First-principles data

gas-phase protolysis Pt(CH3)3Cp + HBr → Pt(CH3)2CpBr + CH4
functional: PBE0-D3(BJ)//ωB97X-D3(BJ)
remark: the same calculation in ωB97M-V missed its lab check on activation energies
transition-state enthalpy at 298 K (relative to the separated reactants, singlet path, step 2 of 2): 92.7 kJ/mol